We ran HSE06 on Al4ZrGeSe10 [Amm2] and found that its computed band gap is 0.45 eV.

We ran HSE06 on CuGePSe [R3m] (+0.75% biaxial strain in the (10-10) plane) and found that its computed band gap is 0.00 eV.